DFT results

When an SnS-type monolayer of SiGeSeTe (Si and Te above, Ge and Se below) (in a form with no polar shift, on its own relaxed lattice) is calculated with r2SCAN+rVV10 (remark: not checked against measurements; the gap closes away from the polar form, so it's sensitive to the k-mesh), the relative energy (polar phase set to zero) is 108.04 meV per 4-atom cell.
When a SnS-type single-layer PbSnSeTe (top sublayer Sn + Te, bottom sublayer Pb + Se) (in a form with no polar shift, on the polar form's lattice) is calculated with r2SCAN meta-GGA (remark: not checked against measurements), the relative energy (polar phase set to zero) is 12.24 meV per 4-atom cell.